hybrid DFT (HSE06) predicts that Be on Ga's site next to a vacancy of Ga in wurtzite GaN in P63mc (charge -1, spin 3/2, about C1 symmetry, nucleus: Ga with 4 N at 1.93 to 1.96 Å, 1.93 Å from the atom with the most spin) has an e²qQ/h for ⁶⁹Ga of -12.6 MHz, a η_EFG of 0.53, a spin-up minus spin-down electron count in the atom's Voronoi cell of -0.004 electrons, a s contribution to the site's PAW-sphere spin magnetisation of -0.007 electrons, a site-projected net spin of p character (PAW sphere) of -0.011 electrons and an integrated d spin density inside the atomic PAW sphere of 0.010 electrons.

r2SCAN-D4/SMD//B3LYP-D4 gives the aqueous oxidation of the Si-H bond of Si(SiH3)3-H (a cluster model of silicon) by H2O2 (no further explicit waters, etchant at 1 mol/L, one-step oxidation) (remark: this method missed its lab check) a Gibbs free energy of the reactant complex relative to the separated reactants at 25 °C of 25.4 kJ/mol and a Gibbs free energy of the product complex relative to the separated reactants at 25 °C of -385.5 kJ/mol.

rev-vdW-DF2 gives HCO adsorbed on Rh(211) precovered with 1.7 hfac per nm² (1.78 nm² cell, hfac: hexafluoroacetylacetonate) (remark: this method missed its lab check on clean surfaces; the layer has a lower arrangement that the search missed; the search may have missed a lower arrangement of the layer; the clean surface's cell may differ in width) a ΔE_ads relative to the clean surface (positive = weaker adsorption) of -0.05 eV.

r2SCAN with HSE06 band edges gives a Rh_Zr center in ordered Hf0.5Zr0.5O2 in Cmmm (remark: less sure for a partly filled d or f shell; the host's gap may be too narrow) a (2+/+) CTL above the VBM of 0.67 eV, a (2+/+) CTL below the CBM of 4.63 eV, a (+/0) CTL above the VBM of 1.24 eV, a (+/0) CTL below the CBM of 4.06 eV, a (0/−) CTL above the VBM of 1.90 eV and a (0/−) CTL below the CBM of 3.40 eV.

transition-state theory on HSE06-D3(BJ)//r2SCAN+rVV10 with a CCSD(T) cluster correction predicts that the reaction O-NbF4* + H2O → O-NbF3(OH)* + HF (co-reactant's ligand exchange; following O-H* + NbF5 → O-NbF4* + HF; the grafted Nb is bonded to one O and one OH of the surface) on (101)-oriented alpha-cristobalite SiO2 with a silanol number of 4.9 OH/nm2 (all single silanols) (1.63 nm² cell) (remark: r2SCAN+rVV10 missed its lab check on barriers; the products lie above the transition state) has a log10(r/s⁻¹) per free site from the gas at 1 Torr and 200 °C of 1.0, a log10(r/s⁻¹) per free site from the gas at 1 Torr and 300 °C of 1.1, a log10(r/s⁻¹) per free site from the gas at 1 Torr and 400 °C of 1.2, a log10 of the first-order rate constant in s⁻¹ for barrier crossing from the adsorbed state at 100 °C of 0.8, a log10 of the first-order rate constant in s⁻¹ for barrier crossing from the adsorbed state at 200 °C of 3.2 and a log10 of the first-order rate constant in s⁻¹ for barrier crossing from the adsorbed state at 300 °C of 4.7.

HSE06 on r2SCAN geometries gives an O atom (bonded to 3 In and 1 Ga at 1.85 to 2.31 Å) in amorphous In-Ga-Zn oxide (In:Ga:Zn = 10:1:1) (defect-free, quenched sample 5) (remark: such values missed their lab check; a learned potential made the glass) a ¹⁷O QCC (C_Q) of -2.90 MHz.

rev-vdW-DF2 predicts that As on Ga's site in free-standing monolayer GaSe (remark: not checked against measurements) has a neutral formation energy referenced to solid As and solid Ga of 2.20 eV.

r2SCAN molecular dynamics predicts that the recoil ejection of HfF from the surface of rearranged form of amorphous HfO2 with F, then modified (O replaced by 2 F: 0.8 per nm²) (kick along the outward normal to the group HfF as a whole, which has 2 Hf-O and 5 Hf-F bonds to the surface and whose Hf lies 1.77 Å below the highest atom, 1.19 nm² cell at 0 K, one trajectory after a recoil of 16.41 eV) (remark: may be off, as the trajectory didn't conserve energy well; a learned potential made the glass) has a ΔE_pot at 136.73 fs of 9.05 eV, a ΔE_pot at 163.44 fs of 8.61 eV, a ΔE_pot at 189.04 fs of 8.70 eV and a ΔE_pot at 213.04 fs of 9.09 eV.